First-principles data

According to transition-state theory on HSE06-D3(BJ)//r2SCAN+rVV10, the reaction C5H15N2Si* + H* → CH4 + C4H12N2Si* at a full inhibitor layer of tris(dimethylamino)(methyl)silane (bound by SiMe(NMe2)3 + H* → SiC5H15N2* + C2H7N; 1.8 per nm²) on amorphous Al2O3 surface with an OH density of 7.2 nm⁻² (surface cell area 1.11 nm²) (remark: r2SCAN+rVV10 missed its lab check on layers' densities and losses; one patch of a glass that a learned potential made; the slab has a lower form; with estimated vibrations) has a log10 of the rate constant of the forward reaction in s⁻¹ (250 °C) of -1.9. At the transition-state theory on rev-vdW-DF2//r2SCAN+rVV10 level, the reaction C2H5O* → C2H4 + OH* at a full inhibitor layer of ethanol (bound by EtOH → C2H5O* + ½ H2; 6.7 per nm²) on clean tungsten (110) surface (surface cell area 1.48 nm²) (remark: r2SCAN+rVV10 missed its lab check on layers' densities and losses; with estimated vibrations) shows a log10 of the rate constant of the forward reaction in s⁻¹ (250 °C) of 4.6.